SevenNet-0 (machine-learned potential) gives HfSc3Ta4Ga4 (I4mm, tetragonal) (ε_[100] = -1.5%, uniaxial) an elastic strain energy of -0.502 meV atom⁻¹ and a uniaxial tensile stress (negative in compression) of 0.456 GPa.

DFT (LDA) predicts that Ta2Nb2NiPd (P4mm, tetragonal) has a density of states N(E) averaged over approximately E_F ± 0.4 eV of 0.775 states/eV per atom.

DFT (r2SCAN) gives Ga2NAs (R3m) a Debye temperature derived from elastic moduli of 386.5 K.

DFT (r2SCAN) predicts that SrB2HfO6 (R-3c, rhombohedral) has an electron effective mass m* of 0.91 m₀.

optB88-vdW gives Ba2LaSbO6 (Fm-3m, cubic) an enthalpy of formation of -2.93 eV/atom.

PET-OMat-S (machine-learned potential) gives WMoVC3 (P-6) an average volume per atom of 10.1 A^3/atom.

PET-OMat-S (machine-learned potential) gives NiAg2 (I4/mmm, tetragonal) a c44 of 58.49 GPa, a Voigt-Reuss-Hill Poisson ratio ν_VRH of 0.355, a longitudinal sound velocity v_l (polycrystalline) of 4.021 km/s, a polycrystalline transverse sound velocity of 1.906 km/s and a Debye temperature derived from elastic moduli of 257.2 K.

DFT (LDA) predicts that CePdAs (P63/mmc) has a magnetic moment per atom of 0.32 μ_B/atom.

PBEsol+SOC predicts that CdPd2Cu (Fm-3m, cubic) has a theoretical E_g of 0.00 eV.

rev-vdW-DF2 predicts that RuGe2Al6 (P-62m) has a density of states N(E) averaged over approximately E_F ± 0.2 eV of 0.285 states/eV per atom.

DFT-PBEsol predicts that Zr2S (P-3m1, trigonal) has an enthalpy of formation of -1.19 eV/atom.

rMS-RPBEl gives LaAgZn2 (R3m, rhombohedral) (remark: doubtful: it includes the strain energy of another functional's geometry) an enthalpy of formation of -0.26 eV/atom.

HSE06+D3 predicts that ZnPSeS2 (C2/m, monoclinic) has an average volume per atom of 21.3 A^3/atom.

MACE-MPA-0 (machine-learned potential) predicts that La4Cu3Ge (Pmm2, orthorhombic) has a Debye temperature derived from elastic moduli of 139.2 K.

DFT (r2SCAN) gives antiperovskite Co4N (ε_[111] = -1%, uniaxial) a magnetic moment per atom of 1.35 μ_B/atom.

DFT-PBEsol gives Hf2TiSiO8 (I-4m2, tetragonal) (under 6 GPa) (remark: without LO-TO splitting) a top zone-centre optical mode of 987 cm-1.

TM gives IrAg2Cu3 (P2/m) an enthalpy of formation of 0.19 eV/atom.

SevenNet-l3i5 (machine-learned potential) gives Zn2Cd2Se3Te (Pm, monoclinic) an average volume per atom of 28.2 A^3/atom.

optB86b-vdW predicts that TiPt2S3Se3 (P3m1, trigonal) has an enthalpy of formation of -0.69 eV/atom.

SG4 gives TaRuGe (P-6m2, hexagonal) a density of states N(E) averaged over approximately E_F ± 0.2 eV of 0.492 states/eV per atom, a Fermi velocity averaged over the Fermi surface of 5.874 10⁵ m/s, a free-carrier plasma energy averaged over all directions of 5.734 eV, an in-plane Drude plasma frequency of 5.065 eV, an ω_p ∥ c of 6.880 eV and an orientationally averaged ρλ figure of merit of 9.742 10⁻¹⁶ Ω m².

DFT-PBEsol predicts that SrY2O4 (Fd-3m, cubic) has a B_0 of 117 GPa.

PET-OMAD-S (machine-learned potential) gives ordered W0.8Mo0.2 (Fmmm, orthorhombic) (+2.4% [010] uniaxial strain, lateral dimensions fixed) an elastic strain energy of 11.80 meV atom⁻¹ and a uniaxial tensile stress (negative in compression) of 9.826 GPa.

DFT (r2SCAN) gives WMoRhPt (Pmmm, orthorhombic) an enthalpy of formation of -0.23 eV/atom.

DFT (r2SCAN) gives WAl3 (Pmm2, orthorhombic) a cell parameter a of 2.761 Å, a unit-cell parameter b of 4.564 Å, a lattice parameter c of 4.816 Å, a crystallographic density D_x of 7.245 g/cm³ and a mean nearest-neighbour distance of 2.745 Å.